First-principles data

When Fr2ReF7 [C2/c] is calculated with DFT-r2SCAN, the theoretical least direct gap is 2.90 eV and the theoretical band gap with spin-orbit coupling is 1.98 eV.

When CaCu$_{3}$O$_{4}$ [Pm$\bar{3}$n] is calculated with DFT-HSE06, the theoretical least direct gap is 2.79 eV.